monoclinic CaFeVO5 (C2/c, monoclinic) by a study of an altermagnet's splitting in HSE06 (with r2SCAN+U's k-mesh correction) (remark: from a coarse k-mesh) => HSE06 mean altermagnetic band splitting 0.029 eV
orthorhombic molybdenum pentoxide (Cccm, orthorhombic) by hybrid DFT (HSE06) => HSE06 mean altermagnetic band splitting 0.289 eV
tetragonal CaMnO2 (I-42d, tetragonal) by hybrid DFT (HSE06) => HSE06 mean altermagnetic band splitting 0.009 eV
monoclinic Sr8V6O19 (C2, monoclinic) by a test of r2SCAN+U's magnetic order (no splitting calculated) (remark: not an altermagnet) => HSE06 mean altermagnetic band splitting 0.000 eV